First-principles data

OH/H-terminated Si$_{0.5}$Ge$_{0.5}$(100) (OH on Si and H on Ge of each dimer, alternating sides along the row), F atom (in C4F6; bonded to C; F-C 1.39 Å; one of 3 alike) of reacted hexafluorobutadiene (inserted into a surface Ge-Si bond), surface coverage 0.82 nm⁻² by r²SCAN ΔSCF on r²SCAN+rVV10 geometries (remark: its lab check passed, but had no case like this; one random arrangement of the alloy; other products may be lower) -> F 1s core ionization energy (relative to the vacuum level of the surface with no adsorbate, calibrated using one experimental peak) 691.26 eV
α-quartz SiO$_{2}$ in P3$_{2}$21, #154, nitrogen-for-oxygen substitution adjacent to a zirconium-for-silicon substitution, charge +2, spin 1/2, about C1 symmetry, nucleus: O with 2 Si at 1.58 to 1.64 Å, 2.75 Å from the atom with the most spin by HSE06 hybrid DFT -> spin-up minus spin-down p occupation in the atom's PAW sphere 0.018 electrons
amorphous HfO2 on amorphous SiO2, O atom (bonded to 1 Si at 1.63 Å and 2 Hf at 2.15 to 2.17 Å; 4.7 Å from the defect's centre; 0.2 Å into the amorphous SiO2 from the interface) at an O vacancy with added 2 F (charge 0; 0.8 Å into the amorphous HfO2 from the interface) in a stack by r²SCAN ΔSCF on HSE06 geometries (remark: atoms' shifts narrowly missed their lab check; one small model of the interface; includes a wider rearrangement of the stack; includes this model's interface dipole) -> ΔBE(O 1s) vs. the interior mean of defect-free amorphous HfO$_{2}$ 1.06 eV
gaseous TiCl3(dmp)⁻, doublet, anion of: trichloro(3-dimethylaminopropyl)titanium by ωB97X-D3(BJ) -> Hirshfeld partial charge on titanium 0.27 e, least positive Hirshfeld partial charge among the chlorine atoms -0.37 e, maximum Hirshfeld atomic charge q$_{max}$(Cl) -0.33 e, Hirshfeld charge on the 3-dimethylaminopropyl ligand -0.23 e, Hirshfeld spin on Ti 0.91, minimum Hirshfeld atomic spin population ρ$_{s}$(Cl) 0.02
zincite (ZnO), lead-for-zinc substitution, charge +1, spin 1/2, about C3v symmetry, nucleus: Zn with 4 O at 1.96 to 2.02 Å, 5.19 Å from the atom with the most spin by HSE06 hybrid DFT (remark: the isotropic part lacks core polarization) -> a$_{iso}$(⁶⁷Zn) 0.96 MHz, ⁶⁷Zn dipolar hyperfine coupling T (A∥ = a$_{iso}$ + 2T) 0.16 MHz
Mo in Im-3m, #229, (100) cleavage through a layer of substitutional Al on Mo sites, Al areal density 2.52 nm⁻², i.e. 1 per 4 in-plane primitive cells, uncharged cell, interlayer spacing 1.58 Å at the cut by r2SCAN meta-GGA (remark: r2SCAN probably overstates the clean faces' magnetism) -> unrelaxed cleavage energy at full separation 6.960 J m-2
α-Al$_{2}$O$_{3}$, molybdenum-for-aluminum substitution, total spin moment of 1 μB in the -2 charge state and 0 μB in the -3 charge state by DD-r²SCAN -> (3-/2-) level relative to the valence band maximum 9.20 eV, (3-/2-) level's depth below the conduction band minimum 0.95 eV
hexagonal La$_{2}$O$_{3}$ in P-3m1, #164, chromium-for-lanthanum substitution, spin magnetic moments of 4 and 5 μB in charge states -1 and -2, respectively, metastable in charge state -1 by HISS (remark: one charge is never the lowest (negative U); the spin is unsure; this method missed its lab check) -> (2-/-) level relative to the valence band maximum 5.04 eV, (2-/-) level's depth below the conduction band minimum 0.85 eV
the reaction Si3H8* → SiH3SiH2SiH2* + H* on Si-terminated tetragonal WSi2(112) precovered with 6.4 Br per nm², 1.24 nm² cell by harmonic transition-state theory on r²SCAN+rVV10//rev-vdW-DF2 (remark: the same calculation in rev-vdW-DF2 missed its lab check on clean surfaces' barriers; the surface itself rearranges; the layer has a lower arrangement that the search missed; the layer rearranges into a higher form than its reference, and a lower one may exist; the saddle is mainly another motion than the bond's breaking) -> log10 of the forward rate constant in s⁻¹ at 200 °C 0.4, log10 of the forward rate constant in s⁻¹ at 300 °C 2.3, log10 of the forward rate constant in s⁻¹ at 400 °C 3.7
ZnSe in F-43m, #216, vacant Se site at the Se-core 30° Shockley partial dislocation, Burgers vector 1/6⟨112⟩, line direction ⟨110⟩, glide plane (111), lowest-energy core found, one defect per 16.0 Å of line by r2SCAN meta-GGA (remark: this method missed its lab check in Si; includes the potential of a charged line, which depends on the cell) -> binding energy to the dislocation in charge state +2 (positive = attractive) 2.21 eV
aqueous conversion of [In(C5H8NO2)(H2O)4]²⁺ (octahedral, singlet, ligand bound by 1 amine N and 1 carboxyl O) to [In(C5H9NO2)(OH)(H2O)5]²⁺ (pentagonal bipyramidal, singlet, ligand bound by 1 carboxyl O, protonated at amine N), balanced by liquid water; ligand, in any protonation state: L-prolinate by r²SCAN-D4/SMD//B3LYP-D4 with no outer waters (remark: not checked against measurements) -> ΔG° at 25 °C 12.5 kJ/mol
P_Se in free-standing monolayer 2H-WSe$_{2}$ under 2% biaxial tensile strain by HSE06 hybrid DFT (remark: such sites, shapes and spins missed their lab check) -> N_↑ − N_↓ (q = -1) 0.0 μB, nearest-neighbor distance of the P atom (to W) in the -1 charge state 2.45 Å, Bader charge of the P atom in charge state -1 -0.64 e
aqueous [Sn(C6H5O7)(OH)2(H2O)]⁻, octahedral, singlet, ligand bound by 1 alcohol O and 2 carboxyl O, protonated at carboxyl O; ligand, in any protonation state: citrate by ωB97M-V/SMD//B3LYP-D4 with no outer waters -> E$_{HOMO}$ -9.867 eV, LUMO level (possibly a diffuse orbital) 0.384 eV, solvation energy from a continuum solvent model -333.8 kJ/mol, μ (center-of-mass origin) 12.67 D
the reaction SiH2I2* → SiH2I* + I* on Si-terminated TaSi2(10-12) precovered with 6.5 I per nm², 1.53 nm² cell by optB88-vdW//rev-vdW-DF2 (remark: not checked against measurements; the surface itself rearranges; an adsorbed state may be short-lived; it may split as it lands; the layer rearranges into a higher form than its reference, and a lower one may exist; the search may have missed a lower arrangement of the layer) -> reaction energy with each species adsorbed separately 1.61 eV
a Ga vacancy near the interface of pseudomorphic Al0.25Ga0.75N on GaN(0001), 6.2 Å into the GaN from interface 1, the Ga face, (0001), of GaN against Al0.25Ga0.75N, at a site bonded to 4 N by r2SCAN meta-GGA (remark: one site in one model; a metastable level in HSE06; the defect moves or rebonds away from this site; the same calculation in HSE06 missed its lab check) -> ε(+3/+2) − E$_{VBM}$, GaN 0.33 eV
atomic Cl adsorbed on Ni-terminated δ-Ni2Si(100) (axes b < a < c) precovered with 5.7 Cl per nm², periodic surface cell of 1.05 square nanometres by rev-vdW-DF2 -> minimum adsorbate–surface Cl–Ni distance 2.22 Å